Simulation summary

[DFT (r2SCAN)] Rh3Sn in Pm-3m, cubic, tin-site zinc (Zn_Sn), 11.1% Zn doping: cell length a = 3.910 Å, doped-site bond distance d_avg, averaged over the 12 nearest neighbours = 2.724 Å, relative variation of the volume per atom = -1.003 %